Within DFT-PBEsol, Pd4Ni2Co6Fe3 [Cm] (ordered Cm structure with 33% unlike-atom pairs) is found to have an E_f of 0.10 eV/atom.